Calculated properties

Within r²SCAN+rVV10, a surface Hf atom (bonded to 6 O, and to O of the adsorbate; 3.0 Å below the adsorbate-free surface's top heavy atom) beside intact adsorbed H2O2 on amorphous HfO2 with 6.7 OH groups/nm² (areal coverage of 0.84 per square nanometer) (remark: one small patch, and a learned potential made the glass) is found to have a shortest Hf-O bond distance of 2.03 Å, a longest Hf-O bond distance of 2.38 Å and a bond length between surface Hf and adsorbate O of 2.38 Å.